First-principles data

Crystal; Symmetry; Theory; Result; experiment
CdO4Se; I4_1/a, No. 88; r²SCAN; "ρ 5.89 g/cm³; energy relative to the most stable decomposition products 13 meV/atom; energy of cohesion 3.47 eV/atom"; -
LaAu; Cmcm; r²SCAN; "ρ 10.06 g/cm³; energy relative to the most stable decomposition products -78 meV/atom; energy of cohesion 4.58 eV/atom; D(E_F) 0.63 per eV per atom"; -
B2O4Zn; I-4, No. 82; r²SCAN; "ρ 4.32 g/cm³; energy of cohesion 5.92 eV/atom"; B2O4Zn (phase not stated): density 4.2 g/cm³ (single crystal)